When Ba₃Mg₂(CO₃)₄(C₂O₄) in P-1, no. 2 is calculated with PBE0, the theoretical band-gap energy is 5.67 eV.